Simulation summary

Task: estimate the r²SCAN result for tetragonal CuInGa₅ (P4/mmm).
Answer: nearest neighbours (Cu–Ga) 2.52 Å and nearest neighbours (In–Ga) 2.88 Å

Task: estimate the HSE result for trigonal K₃Mg₂CdCl₉ (P3̄m1).
Answer: calculated least direct gap 5.04 eV and calculated band gap with spin-orbit coupling 4.85 eV

Q: What does r²SCAN+rVV10 give for BaAg2TeSe4 (I222)?
A: The field gradient Vzz (Ag) is -12.7 ×10²¹ V/m², the field gradient's asymmetry (Ag) is 0.47, the field gradient Vzz (Ba) is -2.10 ×10²¹ V/m², the field gradient's asymmetry (Ba) is 0.94, the quadrupole coupling size (Ba) is 12.0 MHz and the highest NQR line (Ba) is 6.83 MHz.

Q: What does r²SCAN give for orthorhombic NbPdSi (Pnma)?
A: The shear modulus is 89.2 GPa, the Young's modulus is 234 GPa, the Poisson ratio is 0.31, the density is 8.36 g/cm³, the hydrostatic bulk modulus is 208 GPa and the universal anisotropy index is 0.46.